DFT results

With HSE06, we obtain for Y6AlGaC2 [Fm-3m] an energy of formation of -0.6 eV/atom.
Calculations on ordered Al0.5Ga0.5AsO4 [I-4m2] with r2SCAN yield a mean electron mass of 0.29 m_e.